Simulation summary

tungsten molybdenum oxide (WMoO₆) (P4/mmm) (under 6 GPa) was studied in PBEsol, where its volume equals 13 Å³ per atom.